Within LAK, NbW<sub>2</sub>AlC<sub>2</sub> (space group #194) (remark: doubtful: it includes the strain energy of another functional's geometry) is found to have a formation energy of -0.2 eV/atom.
CoFe<sub>8</sub>Pd<sub>3</sub> (space group #10) was studied in HSEsol, where its volume equals 13 Å³/atom.